Calculated properties

compound  symmetry  system  functional  remark  result
clean Mo(110)  -  reaction Mo(CO)6 → Mo(CO)5* + CO* at a full inhibitor layer of C6H6 (bound by C6H6 → C6H5* + ½ H2; 2.6 per nm²), 1.54 nm² cell, gas at 10 Pa  transition-state theory on r2SCAN+rVV10  not checked against measurements; from a constrained structure, not a true saddle; the inhibitors move aside, over an unknown barrier; the rate leaves out the wait in a deeper state, so may be far too fast; the top may be a constrained point on the way into the layer; with estimated vibrations  log10 of the net rate per site in s⁻¹ at 150 °C, ignoring competing reactions -4.9; log10 of the net rate per site in s⁻¹ at 250 °C, ignoring competing reactions -4.3; log10 of the net rate per site in s⁻¹ at 350 °C, ignoring competing reactions -3.9
gas-phase dissociation AlMe3(SMe2) → AlMe2(SMe2) + CH3  -  -  ωB97M-V//ωB97X-D3(BJ)  not checked against measurements  BDE at 0 K 3.75 eV
magnesium oxide (MgO)  -  Ge interstitial (Ge(i)), in the lowest form on its migration path  r2SCAN  not checked against measurements  ΔV_rel (q = +2, E_F = E_V) 30.6 Å³; relaxation volume ΔV_rel of the +2 charge state, Fermi energy at the conduction band edge 50.2 Å³
oxygen interstitial (O_i) in a-InGaZnO4 quenched at a rate of 3 K/ps  -  at a site where it rests at charge 0 as a peroxide ion, with O bonded to Ga at 1.89 Å, In at 2.19 Å, and O bonded to Zn at 1.96 Å, In at 2.25 Å, Ga at 2.33 Å, Fermi level at the conduction band minimum, against ½O2  r2SCAN  a learned potential made the glass; not checked against measurements, and a related check on crystals missed; one site in one model  defect formation energy E^f[X^q] for q = 0 0.88 eV; defect formation energy E^f[X^q] for q = -2 -1.13 eV
interstitial H near the HfO2/Si(001) interface  -  0.9 Å into the Si from interface 1, the upper (001) face of Si against HfO2, bonded to 1 O at charge +1, bonded to 1 Si at charge -1  HSE06  one site in one model; one charge is only metastable; its depth differs with its charge; this method missed its lab check  (+1/0) charge transition level above the Si VBM 1.62 eV; (+1/0) charge transition level below the CBM of Si -0.49 eV; ε(+1/0) − E_VBM, a-HfO2 3.80 eV; energy from the +1/0 transition level up to the amorphous HfO2 CBM 1.75 eV
gas-phase ion-pair formation e⁻ + InMe(PH3) → In(PH3)⁺ + CH3⁻ + e⁻  -  -  PBE0-D3(BJ)//ωB97X-D3(BJ)  not checked against measurements  thermodynamic threshold energy at 0 K 7.45 eV
intermediate in the aqueous cleavage of the Si-O bond of Si(OSiH3)2(CH3)-OSiH3 (a cluster model of a low-k organosilicate) by H2O2 (keeping its O-O bond)  -  3 further explicit waters, etchant at 1 mol/L, associative path; at this point: adduct  ωB97M-V/SMD//B3LYP-D4  -  Si-O WBO (bond to leaving group) 0.62; IAO-derived charge of the silicon center 1.75 e; IAO atomic charge on the departing O atom -0.97 e
vacant O site near the boundary between non-crystalline SiO2 and non-crystalline InGaZnO4 (model 2)  -  6.6 Å into the amorphous InGaZnO4 from interface 1, at a site bonded to 3 Ga + 1 In  HSE06  one site in one model; shallow levels aren't counted; a nearby site is lower; a lower state of another sort isn't counted; a lower structure may be missing  stable charge state q at E_F = E_V (amorphous InGaZnO4) 2 e; stable charge state at the CBM of amorphous InGaZnO4 0.00 e
H* + Ti(CH3)I3* → CH4* + TiI3* on Al-terminated Al3Ti(110)  -  -  optB88-vdW//rev-vdW-DF2  the same calculation in rev-vdW-DF2 missed its lab check; a lower path, on which other bonds change too, may exist  activation barrier from reactants adsorbed at infinite separation 1.20 eV
quartz (silica)  P3221, No. 154  Y atom occupying a Si lattice site (Y(Si)), charge +1, spin 1, about C1 symmetry, nucleus: O with 1 Si at 1.67 Å and 1 Y at 2.38 Å, 2.84 Å from the atom with the most spin  r2SCAN on HSE06 geometries  a lower, rearranged state exists; in a test radical the isotropic part was over 25% off the all-electron value  ¹⁷O A_iso -46.9 MHz; ¹⁷O anisotropic hfi parameter (A∥ − a)/2 -59.2 MHz
N_O in amorphous In-Ga-Zn-O (In:Ga:Zn = 1:4:1)  -  at an O site originally bonded to Ga at 1.85 Å, Ga at 1.91 Å, Ga at 2.01 Å, Fermi level at the conduction band minimum, against ½N2 and ½O2  HSE06  a learned potential made the glass; not checked against measurements, and a related check on crystals missed; one site in one model  defect formation energy E^f[X^q] for q = +1 4.71 eV; defect formation energy E^f[X^q] for q = -1 3.49 eV
HfO2/GaN(0001)  -  Hf atom (bonded to 7 O at 1.98 to 2.59 Å; 4.8 Å into the amorphous HfO2 from the interface at the Ga face (0001) of GaN) in a stack  HSE06 ΔSCF  atoms' shifts narrowly missed their lab check; one small model of the interface; the frozen core made Hf's shifts 21% too large in test molecules  Hf 4f core-electron binding energy shift (ΔCEBE), with the a-HfO2 interior average set to zero 0.24 eV
a-In–Ga–Zn–O with cation ratio In:Ga:Zn = 1:1:4  -  Zn atom (bonded to 3 O; to 4 O without the defect; 2.29 Å from the defect) at an O vacancy (charge +2; the missing O was bonded to 1 Ga and 3 Zn; nearest metals Zn at 1.8 Å, Zn at 2.3 Å, Zn at 2.3 Å, Ga at 2.3 Å and Ga at 3.2 Å)  HSE06 on r2SCAN geometries  such values missed their lab check; a learned potential made the glass; includes a lasting rearrangement of the glass  ⁶⁷Zn quadrupole coupling C_Q (eQV_zz/h) 52.5 MHz
platinum silicide (PtSi)  Pnma, No. 62  anti-site disordering, long-range order parameter 0.50, where 1 is ordered and 0 random  PBEsol  the perfect host distorts too; the lattice partly rebuilt itself on relaxing; a cell changed shape, which a film might not allow; not fully relaxed  smallest nearest-neighbour separation between platinum atoms 2.61 Å; d_min(Pt–Si) 2.27 Å; smallest nearest-neighbour separation between silicon atoms 2.32 Å
SiF2/Si(100)-(2×1)-H (one H bonded to each dimer atom)  -  coverage 0.85 per nm², reacted: its Si on 2 Si, inserted into a surface bond, and in the surface 1 Si-Si bond opened  rev-vdW-DF2//r2SCAN+rVV10  not checked against measurements; other products may be lower  reactive adsorption energy from the gas (negative if exothermic) -1.60 eV
Al(C2H5)3* dissociation to Al(C2H5)2* and C2H5* on Al–Sc-terminated Al3Sc(111) with an adlayer of 16.4 Al atoms nm⁻²  -  1.16 nm² cell  harmonic transition-state theory on r2SCAN+rVV10//rev-vdW-DF2  the same calculation in rev-vdW-DF2 missed its lab check on clean surfaces' barriers; may be too fast, as any rise to the separated fragments isn't counted  base-10 logarithm of the reactive sticking coefficient at 300 °C 0.0
cyclic surface species cyclo[C(CH2CH3)CH2CH2CH2CH] on the mixed nickel/silicon-terminated NiSi(111) face  -  -  r2SCAN+rVV10//rev-vdW-DF2  the same calculation in rev-vdW-DF2 missed its lab check  surface binding energy of the adsorbate, E_b (negative if bound) -1.84 eV; E_f (vs. CH4(g), H2(g)) 4.81 eV
bare Si(100), with buckled dimers (p(2×2)) versus dried amorphous SiO2, with strained, exposed Si and 1.4 free OH per nm²  -  initial uptake of SiH3Cl with no inhibitor, precursor at 10 Pa  transition-state theory on HSE06-D3(BJ)//r2SCAN+rVV10 (no better than guessing on published processes)  r2SCAN+rVV10 missed its lab check on sticking probabilities; first steps on ideal surfaces, not a film's selectivity; one patch of a glass that a learned potential made; the limits are for a further step that takes 1 s or no time; the slab has a lower form; this approach missed its lab check on selectivity  lower-bound Δlog₁₀(uptake rate) at 400 °C (bare Si minus dried SiO2) 2.0; lower-bound Δlog₁₀(uptake rate) at 500 °C (bare Si minus dried SiO2) 1.7; lower-bound Δlog₁₀(uptake rate) at 600 °C (bare Si minus dried SiO2) 1.0; upper limit of log10 uptake-rate selectivity for bare Si over dried SiO2 at 400 °C 4.1; upper limit of log10 uptake-rate selectivity for bare Si over dried SiO2 at 500 °C 3.6; upper limit of log10 uptake-rate selectivity for bare Si over dried SiO2 at 600 °C 2.7
gaseous MoF(OH)  -  name: fluoro(hydroxo)molybdenum  ωB97M-V//ωB97X-D3(BJ)  a ground state's spin is unsure  energy of the optimised anion relative to the vertically formed anion 0.04 eV
isolated system of one neutral arsenic atom and one neutral indium atom  -  lowest electronic state found, relative to the separate atoms  scalar-relativistic LDA  not checked against measurements  interaction energy at a separation of 2.2 Å -1.937 eV; interaction energy at a separation of 2.4 Å -2.397 eV
HZO (HfZrO4)  Pc, No. 7  La atom occupying a Zr lattice site (La(Zr)), polar orthorhombic phase, Hf and Zr in alternate (001) planes, charge -1  r2SCAN  such values missed their lab check, which had only other elements  Zr 3d initial-state CLS (binding-energy scale, perfect-crystal reference) of one atom at a distance of 3.6 Å from the defect centre -0.19 eV; Zr 3d initial-state CLS (binding-energy scale, perfect-crystal reference) of one atom at a distance of 3.8 Å from the defect centre -0.28 eV
oxygen vacancy with incorporated chlorine near the interface between amorphous HfO2 and the amorphous In3GaZn2O8 beneath it  -  0.5 Å into the amorphous In3GaZn2O8 from interface 1  r2SCAN  one site in one model; shallow levels aren't counted  equilibrium charge state over the entire bandgap of amorphous In3GaZn2O8 1 e
amorphous Si3N4 with 4.3 F and 4.3 NH per nm², with adsorbed H2S  -  coverage 0.86 per nm², intact  ωB97M-V//r2SCAN+rVV10  not checked against measurements; one small patch, and a learned potential made the glass; the surface is metastable, as it has a lower form  adsorption energy, negative when adsorption is favourable -0.39 eV
amorphous WO3 with an OH density of 4.1 nm⁻², as a model of native W oxide  -  reaction O-[C3H9Si]* + MoO2Cl2 → O-MoOCl2(O[C3H9Si])* at a full inhibitor layer of (dimethylamino)trimethylsilane (bound by SiMe3(NMe2) + H* → SiC3H9* + C2H7N; 2.7 per nm²), 1.46 nm² cell, gas at 10 Pa  transition-state theory on ωB97M-V//r2SCAN+rVV10  not checked against measurements; one patch of a glass that a learned potential made; the product can fall back, so it assumes a further step that takes 1 s; with estimated vibrations  log10 of the net rate per site in s⁻¹ at 250 °C, ignoring competing reactions -16.5; log10 of the net rate per site in s⁻¹ at 400 °C, ignoring competing reactions -14.3; log10 of the net rate per site in s⁻¹ at 550 °C, ignoring competing reactions -14.2
the reaction CH2NH* → CHNH* + H* on Si-terminated C49-TiSi2(021) (axes a < c < b)  -  -  optB88-vdW//rev-vdW-DF2  not checked against measurements; the surface itself rearranges  energy change of the surface reaction, each species adsorbed on its own 0.15 eV
aqueous [FeF(H2O)5]²⁺ ion  -  octahedral, sextet  B3LYP-D4/C-PCM with no outer waters  -  highest ν_harm 3798 cm-1
reaction Ru(Me-amd)2(CO)2* → Ru(CH3NC(CH3)NCH2)(Me-amd)(CO)2* + H* on Ru/Si-terminated CsCl-type RuSi(110)  -  Me-amd: N,N'-dimethylacetamidinate  r2SCAN+rVV10//rev-vdW-DF2  this method puts whole depositions too far uphill  energy change of the surface reaction, each species adsorbed on its own -1.85 eV
O substituting for N at the 180° domain wall on (21-30) in wurtzite AlN  -  an IDB* with a kink every 2½ cells, whose step moves those kinks, charge +1, one defect per 123 Å² of wall  PBEsol on r2SCAN+rVV10 geometries  not checked against measurements; uncorrected for its images' field, which can attract the wall  E_b to the domain wall (positive if attractive) 0.138 eV; absolute difference in defect energy between the two domains 0.000 eV
gaseous Pd(hfac)⁻  -  anion of: (hexafluoroacetylacetonato)palladium  ωB97M-V//ωB97X-D3(BJ)  -  spin multiplicity of the ground state 1
aqueous-phase scission of the silicon–germanium bond in SiH(OH)2-GeH3 (a molecular model for SiGe) by the OH⁻ ion  -  3 further explicit waters, etchant at 1 mol/L, associative path  ωB97M-V/C-PCM//B3LYP-D4  this method missed its lab check  Gibbs energy change ΔG for forming the prereaction complex from the separated reactants at 25 °C -14.9 kJ/mol; ΔG‡(TS1) vs. separated reactants (Si–O formation, 25 °C) 25.2 kJ/mol; free energy of intermediate 1 (adduct) at 25 °C with respect to the separated reactants -2.7 kJ/mol; relative Gibbs energy ΔG of INT2 (bond cleaved, incoming group bound to the central atom, 25 °C, separated reactants as zero) -56.9 kJ/mol; Gibbs energy ΔG of transition state 3 (hydrogen transfer step) with respect to infinitely separated reactants at 25 °C -36.4 kJ/mol; Gibbs free energy change from the separated reactants to the product complex at 25 °C -106.8 kJ/mol
Si0.5Ge0.5(100)(2×1) surface with one hydrogen atom bonded to each end of every dimer  -  Hf atom (bonded to H and 4 Br) of intact adsorbed HfBr4, coverage 0.82 per nm²  r2SCAN ΔSCF on r2SCAN+rVV10 geometries  its lab check passed, but had no case like this; one random arrangement of the alloy; its calibration, in a metal, may not carry over; less sure, as electrons probably drifted into a level that the hole pulls down; less sure for a transition metal in a compound  hafnium 4f7/2 ionisation energy referred to the adsorbate-free surface's vacuum level after calibration against a single measured line 22.12 eV
a-In–Ga–Zn–O with cation ratio In:Ga:Zn = 3:1:2  -  O atom (bonded to 3 In and 1 Zn; 2.50 Å from the defect) at interstitial H (charge +1; as a hydroxyl; nearest metals Zn at 2.5 Å, In at 2.5 Å, Zn at 2.7 Å, In at 2.8 Å and Ga at 3.5 Å)  LAK on r2SCAN geometries  such values missed their lab check; a learned potential made the glass; includes a lasting rearrangement of the glass  C_Q(¹⁷O) 1.81 MHz